We ran DFT (PBEsol) on Au2BaSiTe3Se (P1, #1) (remark: without LO-TO splitting) and found that its top zone-centre optical mode is 375 cm-1.